Computed values

Calculations on monoclinic Ba₅Nb₂O₁₀ (C2) (gap: HSE06, wavelength: 589, thickness: 500) with r²SCAN with independent particles and HSE06's gap yield a polarization anisotropy of the absorption onset of 0.12 eV, an α(589 nm) of 0.00 per μm, a theoretical maximum solar cell efficiency for a film 500 nm thick of 0.0 %, a high-frequency dielectric constant ε_∞ in the independent-particle approximation of 4.23 and an Abbe number of 28.1.